Simulation summary

ordered PtS0.5Se1.5 [Cm], at p = 6 GPa | r2SCAN+D3(BJ) | N(E) within ~0.2 eV of E_F 0.175 states/eV per atom
KSbO2 [C2/c] | WC (remark: doubtful: it includes the strain energy of another functional's geometry) | formation energy per atom -1.55 eV atom⁻¹
YLuSi2O7 [C2] | DFT-r2SCAN | average distance from Y to its 6 nearest neighbors 2.276 Å | average distance from Lu to its 6 nearest neighbors 2.222 Å
Fr5CuO2Po [P4/mmm], +1% uniaxial deformation along [110] | r2SCAN+rVV10 | mean atomic volume 39.7 A^3/atom
ZnSc2Hf [P4/mmm], cell parameters taken from MgSc2Hf | DFT-HSE06 | N(E) within ~0.2 eV of E_F 0.643 states/eV per atom | average v_F 3.331 10⁵ m/s
Ba6NaCd2In3 [Immm], biaxially strained by +1% in the (010) plane | DFT-HSE06 | N(E) within ~0.4 eV of E_F 0.716 states/eV per atom | strain energy per atom 0.891 meV per atom | direction-averaged in-plane stress σ_ip (positive for tension) 0.292 GPa
Mo3S4SeTe [Cm], at p = 4 GPa | HSE06+D3(BJ) | computed band-gap energy 1.08 eV
Hf2Mn [I4/mmm] | PET-OMat-S (machine-learned potential) | mean atomic volume 17.9 A^3/atom
Mg2Hg2Te3Se [Cm] | DFT-PBEsol | bulk elastic modulus 40 GPa
InB4P3As2 [I-4m2] | DFT-HSE06 (remark: without LO-TO splitting) | highest-frequency Γ mode without LO–TO splitting 828 cm⁻¹
CuAu-I ordered InGaAs2 [P-4m2] | SCAN+rVV10 | mean atomic volume 25.2 A^3/atom
SnP [C2/m] | r2SCAN+rVV10 | wavenumber of the lowest-lying optical phonon at the Brillouin zone centre (negative if imaginary) 54.51 cm⁻¹
BaPdTe [I41md] | DFT-r2SCAN | orientationally averaged effective hole mass (harmonic average) 0.258 m_0
ZrPdTe4 [P-3m1] | DFT-r2SCAN (remark: doubtful) | ρ_ph(300 K) in the ab plane 64.49 micro-ohm cm | c-axis electron-phonon resistivity at 300 K 67.04 micro-ohm cm | electron-phonon coupling parameter 0.211 | electron mean free path (EMFP) at 300 K 11.05 nm
TiGe [Cmcm] | DFT-PBEsol | mean atomic volume 15.6 A^3/atom
AcCuTeO6 [P312], +1.2% shear strain between [11-20] and [0001] | DFT-HSE06 | highest spin magnetic moment among all atomic sites 1.105 Bohr magnetons | strain energy per atom 0.376 meV per atom | shear stress component 0.735 GPa
ordered NaBr0.25Cl0.75 [Amm2] | DFT-PBEsol | formation energy per atom -1.71 eV atom⁻¹
AgCu2Al [I-4m2] | DFT-PBEsol | bulk elastic modulus 140 GPa
BeZn2S3 [P3m1], at p = 1 GPa | DFT-HSE06 | wavenumber of the lowest-lying optical phonon at the Brillouin zone centre (negative if imaginary) 67.44 cm⁻¹
ZnGaNO [Pca21] | DFT-PBEsol (remark: without LO-TO splitting) | highest-frequency Γ mode without LO–TO splitting 690 cm⁻¹
CaZnP [C2/m] | DFT-r2SCAN | wavenumber of the lowest-lying optical phonon at the Brillouin zone centre (negative if imaginary) 121.3 cm⁻¹
Ca2TeI2 [R-3m] | rVV10 | bulk elastic modulus 21 GPa
ordered In0.5Al0.5Sb [Pmm2] | B1WC | computed E_g^dir 1.198 eV
BeCu2Br4 [I-42m] | MACE-MPA-0 (machine-learned potential) | bulk elastic modulus 25 GPa